First-principles data

| formula | symmetry | system | functional | remark | oxygen adsorption energy calculated with the r²SCAN functional [eV] |
|---|---|---|---|---|---|
| CaYIn | P63/mmc | - | DFT (r2SCAN) | −2.76 eV on another face | -3.567 |
| C15 HfFe2 | Fd-3m | (311) surface | DFT (r2SCAN) | - | -3.259 |